DFT results

formula  symmetry  theory  remark  result
Rb4Ge(P2S6)2  C2/c  revTPSS  -  formation energy -0.72 eV per atom
barium ruthenium oxide (Ba4Ru3O10)  Cmce  PBE0  in its own antiferromagnetic order  net magnetic moment 0.00 μB per atom